{"formula": "VSi2", "sg": "#180", "case": "Pt_V defect", "xc": "RPBE", "remark": "not checked against measurements", "formation energy above that of the most favorable Pt site, at the V-rich extreme where the formation energy of a native defect falls to zero [eV]": 1.30, "formation energy above that of the most favorable Pt site, at the Si-rich extreme where the formation energy of a native defect falls to zero [eV]": 0.00, "relative formation energy of Pt (most stable site = 0) at chemical potentials midway between the two limits [eV]": 0.00}
{"formula": "RuAl", "sg": "#221", "case": "Pt_Ru defect", "xc": "RPBE", "remark": "not checked against measurements", "formation energy above that of the most favorable Pt site, at the Ru-rich extreme where the formation energy of a native defect falls to zero [eV]": 0.00, "formation energy above that of the most favorable Pt site, at the Al-rich extreme where the formation energy of a native defect falls to zero [eV]": 0.00, "relative formation energy of Pt (most stable site = 0) at chemical potentials midway between the two limits [eV]": 0.00}
{"formula": "RuSi", "sg": "#221", "case": "Pt_Ru defect", "xc": "r²SCAN", "remark": "not checked against measurements", "formation energy above that of the most favorable Pt site, at the Ru-rich extreme where the formation energy of a native defect falls to zero [eV]": 0.00, "formation energy above that of the most favorable Pt site, at the Si-rich extreme where the formation energy of a native defect falls to zero [eV]": 0.00, "relative formation energy of Pt (most stable site = 0) at chemical potentials midway between the two limits [eV]": 0.00}
{"formula": "TiSi2", "sg": "Cmcm", "case": "off-center Pt on Ti's site", "xc": "RPBE", "remark": "not checked against measurements", "formation energy above that of the most favorable Pt site, at the Ti-rich extreme where the formation energy of a native defect falls to zero [eV]": 3.54, "formation energy above that of the most favorable Pt site, at the Si-rich extreme where the formation energy of a native defect falls to zero [eV]": 0.26, "relative formation energy of Pt (most stable site = 0) at chemical potentials midway between the two limits [eV]": 1.90}